Simulation summary

Task: estimate the r2SCAN and r2SCAN+rVV10 result for BaLaCuTe3 (Cmcm).
Answer: highest LO frequency of the IR-active modes 180 1/cm

Task: estimate the r2SCAN+U and HSE06 result for MgNiFe4O8 (C2/m).
Answer: highest LO frequency of the IR-active modes 720 1/cm